First-principles data

We ran BLYP on VPd2Zn [#123] and found that its V/N is 15.1 A^3/atom.
We ran DFT-HSE06 on Ga2Al2As3Sb [#35] (+3% uniaxial strain along [010], other dimensions held) and found that its softest optical mode frequency at q = 0 (negative if unstable) is 75.62 1/cm.
We ran PET-OMat-S (machine-learned potential) on SrAg2SiTe4 [#23] and found that its bulk modulus B is 25 GPa.
We ran r²SCAN+SOC on NbAuPd [#67] and found that its average DOS within approximately ±0.2 eV of the Fermi level is 0.611 states/eV per atom.
When Zn8S6SeTe [#160] is calculated with DFT-PBEsol, the softest optical mode frequency at q = 0 (negative if unstable) is 27.20 1/cm, the average lattice thermal conductivity at 300 K is 10.38 W/m·K, the lattice thermal conductivity κ_⊥ (normal to c) at 300 K is 11.76 W/m·K and the lattice thermal conductivity (κ_xx + κ_yy + κ_zz)/3 at 300 K with one isotope per element is 10.91 W/m·K.
When Nb8Ni3Ru [#12] (-2% biaxial strain in the (001) plane) is calculated with N12, the V/N is 15.2 A^3/atom.
We ran DFT-PBEsol on MgCd2ZnS4 [Pm] and found that its formation energy from the elements is -0.88 eV atom⁻¹.
We ran DFT (LDA) on Sc2GeSe4 [#12] (remark: doubtful: it includes the strain energy of another functional's geometry) and found that its formation energy from the elements is -1.27 eV atom⁻¹.
We ran OFR2 on Mg2CdO3 [#71] and found that its V/N is 10.7 A^3/atom.
When TiNH [#216] is calculated with rev-vdW-DF2, the V/N is 8.4 A^3/atom.
We ran DFT-HSE06 on RhCu2 [#139] and found that its average DOS within approximately ±0.2 eV of the Fermi level is 0.607 states/eV per atom and its average Fermi velocity is 5.156 10⁵ m/s.
When TiZrGe [#129] is calculated with DFT (LDA) (remark: doubtful: it includes the strain energy of another functional's geometry), the formation energy from the elements is -0.50 eV atom⁻¹.
We ran DFT-r2SCAN on Ca4Au4BiSb3 [P-43m] and found that its density is 8.037 g cm⁻³, its average nearest-neighbor distance is 2.929 Å, its a-axis lattice constant is 6.801 Å and its ⟨d⟩ from the Ca site to its 4 NNs is 2.945 Å.
We ran PET-OMAD-S (machine-learned potential) on Ca4MgSe5 [#166] and found that its elastic stiffness c44 is 38.89 GPa, its Poisson's ratio (Voigt–Reuss–Hill average) is 0.239, its polycrystalline longitudinal elastic wave velocity v_l is 4.909 km/s, its polycrystalline shear wave velocity is 2.874 km/s and its θ_D from elastic constants is 328.1 K.
We ran DFT-r2SCAN on La2PtRhP2 [#187] and found that its product of resistivity and electron mean free path along the c direction is 494.9 10⁻¹⁶ Ω m².
When HgZn3STe3 [#160] (on the lattice of HgCd3STe3) is calculated with HISS, the calculated electronic band gap is 0.67 eV.